Calculated properties

the aqueous cleavage of the Si-N bond of Si(NH2)3-N(SiH3)2 (a cluster model of silicon nitride) by water (helped by ethylenediamine), 3 further explicit waters, etchant at 1 mol/L, an alternative to the lowest path found, associative path by ωB97M-V/SMD//B3LYP-D4 (remark: this method missed its lab check; ωB97M-V's Si-N barriers are far below those from measured etch rates) → ΔG‡(25 °C, largest rise from reactants or any earlier minimum) 90.7 kJ/mol
Si(OSiH3)F2–OSiH3 + H2O (aqueous Si–O cleavage assisted by H2SO4, SiO2 cluster model), microsolvated by 3 additional H2O, c(preassociated etchant) = 1 mol/L, associative path by ωB97M-V/SMD//B3LYP-D4 (remark: this method missed its lab check) → ΔG‡(25 °C, largest rise from reactants or any earlier minimum) 58.9 kJ/mol, per-bond log10 TST rate (rate in s⁻¹) for 1 M preassociated etchant at T = 25 °C 2.5
Si nitride Si-N bond cleavage by OH⁻ (Si(NH2)2F-NHSiH3 cluster, aqueous phase), explicit solvation by 3 further H2O, 1 mol dm⁻³ etchant, by an associative mechanism by ωB97M-V/SMD//B3LYP-D4 (remark: this method missed its lab check; ωB97M-V's Si-N barriers are far below those from measured etch rates) → ΔG‡(25 °C, largest rise from reactants or any earlier minimum) 51.5 kJ/mol, base-10 logarithm of the per-bond Eyring rate in s⁻¹ at 25 °C and an etchant concentration of 1 mol L⁻¹ 3.8, base-10 logarithm of the second-order rate constant per bond in L/(mol·s) from the Eyring equation at 25 °C and infinite dilution 3.8
the aqueous cleavage of the Si-O bond of Si(OSiH3)3-OSiH3 (a cluster model of SiO2) by HF, 3 further explicit waters, etchant at 1 mol/L, associative path by PBE0-D3(BJ)/SMD//B3LYP-D4 (remark: this method missed its lab check) → ΔG‡(25 °C, largest rise from reactants or any earlier minimum) 71.8 kJ/mol, base-10 logarithm of the per-bond Eyring rate in s⁻¹ at 25 °C and an etchant concentration of 1 mol L⁻¹ 0.2
wet-etch reaction in which aqueous H3O⁺ hydrolyzes the Si-N bond of SiH3-NHSiH3 (a molecular model of polysilazane or H-rich nitride), associative alternative to the lowest reaction path identified, at 1 M etchant with 3 more explicit waters by ωB97M-V/C-PCM//B3LYP-D4 (remark: this method missed its lab check; rough, as a constrained structure stands in for a saddle; ωB97M-V's Si-N barriers are far below those from measured etch rates) → ΔG‡(25 °C, largest rise from reactants or any earlier minimum) 31.8 kJ/mol
aqueous cleavage of the Si-Si bond of Si(OSiH3)(SiH3)(OH)-SiH3 (a cluster model of silicon with oxygen) by F⁻, associative alternative to the lowest reaction path identified, at 1 M etchant with 3 more explicit waters by ωB97M-V/SMD//B3LYP-D4 (remark: this method missed its lab check) → ΔG‡(25 °C, largest rise from reactants or any earlier minimum) 48.5 kJ/mol
aqueous cleavage of the Si-N bond of Si(OH)3-NH2 (a cluster model of silicon nitride) by NH2OH (by its O), explicit solvation by 3 further H2O, 1 mol dm⁻³ etchant, by an associative mechanism by ωB97M-V/SMD//B3LYP-D4 (remark: this method missed its lab check; ωB97M-V's Si-N barriers are far below those from measured etch rates) → ΔG‡(25 °C, largest rise from reactants or any earlier minimum) 50.3 kJ/mol, base-10 logarithm of the per-bond Eyring rate in s⁻¹ at 25 °C and an etchant concentration of 1 mol L⁻¹ 4.0, base-10 logarithm of the second-order rate constant per bond in L/(mol·s) from the Eyring equation at 25 °C and infinite dilution 4.0
aqueous cleavage of the Si-B bond of SiH2(OH)-BH3⁻ (a cluster model of boron-doped silicon) by OH⁻, 3 more waters included explicitly, 1 mol dm⁻³ etchant, proceeds directly with no adduct by LC-ωPBE-D3(BJ)/SMD//B3LYP-D4 (remark: this method missed its lab check; continuum solvation is poor at so high a charge) → ΔG‡(25 °C, largest rise from reactants or any earlier minimum) 160.0 kJ/mol, base-10 logarithm of the per-bond Eyring rate in s⁻¹ at 25 °C and an etchant concentration of 1 mol L⁻¹ -15.2
aqueous cleavage of the Al-O bond of [Al(H2O)5-OH2]³⁺ by water, +3 explicit H2O, pure H2O, H2O exchange by DLPNO-CCSD(T)/CBS//B3LYP-D4 plus ωB97M-V/SMD solvation (remark: this method missed its lab check; continuum solvation is poor at so high a charge; ωB97M-V's barriers on metals are below measured ones) → ΔG‡(25 °C, largest rise from reactants or any earlier minimum) 57.4 kJ/mol, base-10 logarithm of the per-bond Eyring rate (s⁻¹) in neat water at 25 °C 2.7
Ge–N bond cleavage in Ge(OH)3-NHGe(OH)3 (a cluster model of an oxidized germanium nitride surface) by H3PO4 in aqueous solution, explicit solvation by 3 further H2O, 1 mol dm⁻³ etchant, by an associative mechanism by PBE0-D3(BJ)/SMD//B3LYP-D4 (remark: this method missed its lab check) → ΔG‡(25 °C, largest rise from reactants or any earlier minimum) 16.3 kJ/mol, base-10 logarithm of the per-bond Eyring rate in s⁻¹ at 25 °C and an etchant concentration of 1 mol L⁻¹ 9.9
oxidation of the Si-Si bond in the silicon cluster model SiH2(SiH3)-SiH3 by aqueous H2O2/NH3, 3 extra waters included explicitly, relative to the preassociated etchant at 1 M, multistep oxidation path by r²SCAN-D4/SMD//B3LYP-D4 (remark: this method missed its lab check) → ΔG‡(25 °C, largest rise from reactants or any earlier minimum) 57.8 kJ/mol, per-bond log10 TST rate (rate in s⁻¹) for 1 M preassociated etchant at T = 25 °C 2.7
the aqueous cleavage of the Si-Cl bond of SiCl2(OH)-Cl by acid hydrolysis with H3O⁺, 3 further explicit waters, etchant at 1 mol/L, associative path by LC-ωPBE-D3(BJ)/SMD//B3LYP-D4 (remark: this method missed its lab check; probably too high, as the hydronium must stay beside the bond) → ΔG‡(25 °C, largest rise from reactants or any earlier minimum) 74.6 kJ/mol, base-10 logarithm of the per-bond Eyring rate in s⁻¹ at 25 °C and an etchant concentration of 1 mol L⁻¹ -0.3
Si–O scission by HF2⁻(aq) in the SiF3-OGe(OH)3 cluster representing the oxide of SiGe, explicit solvation by 3 further H2O, 1 mol dm⁻³ etchant, by an associative mechanism by ωB97M-V/C-PCM//B3LYP-D4 (remark: this method missed its lab check) → ΔG‡(25 °C, largest rise from reactants or any earlier minimum) 26.8 kJ/mol, base-10 logarithm of the per-bond Eyring rate in s⁻¹ at 25 °C and an etchant concentration of 1 mol L⁻¹ 8.1
the aqueous cleavage of the Si-O bond of Si(OSiH3)2Cl-OSiH3 (a cluster model of SiO2) by OH⁻, 3 further explicit waters, etchant at 1 mol/L, associative path by PBE0-D3(BJ)/SMD//B3LYP-D4 (remark: this method missed its lab check) → ΔG‡(25 °C, largest rise from reactants or any earlier minimum) 66.0 kJ/mol, base-10 logarithm of the per-bond Eyring rate in s⁻¹ at 25 °C and an etchant concentration of 1 mol L⁻¹ 1.2
aqueous-phase Si–Br scission of SiH3-Br by the OH⁻ ion, 3 more waters included explicitly, 1 mol dm⁻³ etchant, proceeds directly with no adduct by DLPNO-CCSD(T)/CBS//B3LYP-D4 plus ωB97M-V/SMD solvation (remark: this method missed its lab check; rough, as its top isn't a saddle) → ΔG‡(25 °C, largest rise from reactants or any earlier minimum) 31.8 kJ/mol, base-10 logarithm of the per-bond Eyring rate in s⁻¹ at 25 °C and an etchant concentration of 1 mol L⁻¹ 7.2
aqueous-phase hydrolysis of the Ga-Sb linkage by water in the GaCl2(H2O)-SbH2 cluster representing GaSb, pure-water hydrolysis, 3 explicit water molecules added by r²SCAN-D4/SMD//B3LYP-D4 (remark: this method missed its lab check; the metal has fewer neighbors than in many solids, so may react far more easily than its film; the metal may hold too few waters; ωB97M-V's barriers on metals are below measured ones) → ΔG‡(25 °C, largest rise from reactants or any earlier minimum) 86.2 kJ/mol, base-10 logarithm of the per-bond Eyring rate (s⁻¹) in neat water at 25 °C -2.3
aqueous cleavage of the Si-Si bond of Si(AsH2)(SiH3)(OH)-SiH3 (a cluster model of silicon with arsenic) by water, 3 additional explicit water molecules, pure water, associative pathway, not the lowest one found by ωB97M-V/SMD//B3LYP-D4 (remark: this method missed its lab check) → ΔG‡(25 °C, largest rise from reactants or any earlier minimum) 109.5 kJ/mol
reaction Si(OH)3-OHf(OH)3 + OH⁻ (aqueous Si–O cleavage, Hf silicate cluster model), associative alternative to the lowest reaction path identified, at 1 M etchant with 3 more explicit waters by ωB97M-V/C-PCM//B3LYP-D4 (remark: this method missed its lab check; the metal has fewer neighbors than in many solids, so may react far more easily than its film; the metal may hold too few waters; forms with a further bridge, which can be much lower, were left out) → ΔG‡(25 °C, largest rise from reactants or any earlier minimum) 80.5 kJ/mol
aqueous-phase hydrolysis of the In-Sb linkage by water in the In(OH)2(H2O)-SbH2 cluster representing InSb, pure-water hydrolysis, 3 explicit water molecules added by PBE0-D3(BJ)/SMD//B3LYP-D4 (remark: this method missed its lab check; the metal has fewer neighbors than in many solids, so may react far more easily than its film; the metal may hold too few waters; ωB97M-V's barriers on metals are below measured ones) → ΔG‡(25 °C, largest rise from reactants or any earlier minimum) 123.3 kJ/mol, base-10 logarithm of the per-bond Eyring rate (s⁻¹) in neat water at 25 °C -8.8
reaction of water with SiF3–CH(SiH3)2 (model compound for SiC or SiCO) that cleaves the Si–C linkage in aqueous solution, 3 additional explicit water molecules, pure water, associative pathway, not the lowest one found by ωB97M-V/C-PCM//B3LYP-D4 (remark: this method missed its lab check) → ΔG‡(25 °C, largest rise from reactants or any earlier minimum) 163.7 kJ/mol
aqueous reaction of the OH⁻ ion with Y(OH)2(H2O)–OSi(OH)3 (a molecular model of yttrium silicate) to cleave the Y–O linkage, hydrolysis in 1 M etchant with 3 extra explicit solvent waters by r²SCAN-D4/SMD//B3LYP-D4 (remark: this method missed its lab check; the metal has fewer neighbors than in many solids, so may react far more easily than its film; the metal may hold too few waters; ωB97M-V's barriers on metals are below measured ones; forms with a further bridge, which can be much lower, were left out) → ΔG‡(25 °C, largest rise from reactants or any earlier minimum) 27.6 kJ/mol, base-10 logarithm of the per-bond Eyring rate in s⁻¹ at 25 °C and an etchant concentration of 1 mol L⁻¹ 8.0
aqueous cleavage of the Hf-N bond of Hf(NH2)3-NHHf(NH2)3 (a cluster model of a nitrogen-rich nitride of Hf) by F⁻, 3 additional explicit water molecules, 1 M etchant, alternative to the lowest pathway found, incoming group binds to the metal first by r²SCAN-D4/SMD//B3LYP-D4 (remark: this method missed its lab check; the metal has fewer neighbors than in many solids, so may react far more easily than its film; the metal may hold too few waters; ωB97M-V's barriers on metals are below measured ones; forms with a further bridge, which can be much lower, were left out) → ΔG‡(25 °C, largest rise from reactants or any earlier minimum) 28.3 kJ/mol
the aqueous cleavage of the Si-O bond of Si(OH)3-OSiH3 (a cluster model of SiO2) by HF2⁻, 2 further explicit waters, etchant at 1 mol/L, an alternative to the lowest path found, associative path by LC-ωPBE-D3(BJ)/SMD//B3LYP-D4 (remark: this method missed its lab check) → ΔG‡(25 °C, largest rise from reactants or any earlier minimum) 51.2 kJ/mol
the aqueous cleavage of the Al-O bond of Al(OH)2(H2O)-OSi(OH)3 (a cluster model of a silicate of Al) by H2PO4⁻, 3 further explicit waters, etchant at 1 mol/L, a path on which the metal first binds the new group by LC-ωPBE-D3(BJ)/SMD//B3LYP-D4 (remark: this method missed its lab check; the metal has fewer neighbors than in many solids, so may react far more easily than its film; the metal may hold too few waters; ωB97M-V's barriers on metals are below measured ones; forms with a further bridge, which can be much lower, were left out) → ΔG‡(25 °C, largest rise from reactants or any earlier minimum) 43.5 kJ/mol, base-10 logarithm of the per-bond Eyring rate in s⁻¹ at 25 °C and an etchant concentration of 1 mol L⁻¹ 5.2
the aqueous cleavage of the Si-O bond of Si(OSiH3)3-OH (a cluster model of SiO2) by acetic acid, 3 further explicit waters, etchant at 1 mol/L, associative path by PBE0-D3(BJ)/SMD//B3LYP-D4 (remark: this method missed its lab check) → ΔG‡(25 °C, largest rise from reactants or any earlier minimum) 72.3 kJ/mol, base-10 logarithm of the per-bond Eyring rate in s⁻¹ at 25 °C and an etchant concentration of 1 mol L⁻¹ 0.1
aqueous reaction of H3PO4 with Si(NH2)F2–NH2 (a molecular model of silicon nitride) to cleave the Si–N linkage, explicit solvation by 3 further H2O, 1 mol dm⁻³ etchant, by an associative mechanism by LC-ωPBE-D3(BJ)/SMD//B3LYP-D4 (remark: this method missed its lab check; ωB97M-V's Si-N barriers are far below those from measured etch rates) → ΔG‡(25 °C, largest rise from reactants or any earlier minimum) 61.3 kJ/mol, base-10 logarithm of the per-bond Eyring rate in s⁻¹ at 25 °C and an etchant concentration of 1 mol L⁻¹ 2.1
aqueous-phase Si–H scission of SiF3-H by the OH⁻ ion, associative alternative to the lowest reaction path identified, at 1 M etchant with 3 more explicit waters by LC-ωPBE-D3(BJ)/SMD//B3LYP-D4 (remark: this method missed its lab check; rough, as a constrained structure stands in for a saddle) → ΔG‡(25 °C, largest rise from reactants or any earlier minimum) 94.6 kJ/mol
oxidative attack of H2O2 on the Si–Si bond of Si(SiH3)2(OH)–SiH3 (a cluster representing silicon) in water, no further explicit waters, etchant at 1 mol/L, one-step oxidation by DLPNO-CCSD(T)/CBS//B3LYP-D4 plus ωB97M-V/SMD solvation (remark: this method missed its lab check; a closed shell was kept, though an open one is lower) → ΔG‡(25 °C, largest rise from reactants or any earlier minimum) 125.9 kJ/mol, base-10 logarithm of the per-bond Eyring rate in s⁻¹ at 25 °C and an etchant concentration of 1 mol L⁻¹ -9.3
cleavage of the Ge–Si bond by aqueous F⁻ in the Ge(SiH3)(OH)2-SiH3 cluster model of SiGe, 1 further explicit water, etchant at 1 mol/L, an alternative to the lowest path found, associative path by PBE0-D3(BJ)/SMD//B3LYP-D4 (remark: this method missed its lab check; with so few waters the separated reactants lie too high, so the etchant seems too reactive; ωB97M-V's barriers for Ge and SiGe are far above those from measured etch rates) → ΔG‡(25 °C, largest rise from reactants or any earlier minimum) 98.4 kJ/mol
aqueous cleavage of the Si-O bond of Si(OH)3-OCH3 (a cluster model of deposited SiO2) by HF with H3O⁺, microsolvated by 3 additional H2O, c(preassociated etchant) = 1 mol/L, associative path by ωB97M-V/SMD//B3LYP-D4 (remark: this method missed its lab check) → ΔG‡(25 °C, largest rise from reactants or any earlier minimum) 55.9 kJ/mol, per-bond log10 TST rate (rate in s⁻¹) for 1 M preassociated etchant at T = 25 °C 3.0
Si–H bond-breaking reaction of Si(OSiH3)3–H, a cluster model for native SiO_x on Si, with NH2O⁻(aq), associative alternative to the lowest reaction path identified, at 1 M etchant with 3 more explicit waters by PBE0-D3(BJ)/SMD//B3LYP-D4 (remark: this method missed its lab check) → ΔG‡(25 °C, largest rise from reactants or any earlier minimum) 57.7 kJ/mol
the aqueous oxidation of the Si-Ge bond of SiH2(OH)-GeH3 (a cluster model of SiGe) by peracetic acid, 3 further explicit waters, etchant at 1 mol/L, an alternative to the lowest path found, one-step oxidation by ωB97M-V/SMD//B3LYP-D4 (remark: this method missed its lab check; ωB97M-V's barriers for Ge and SiGe are far above those from measured etch rates) → ΔG‡(25 °C, largest rise from reactants or any earlier minimum) 95.9 kJ/mol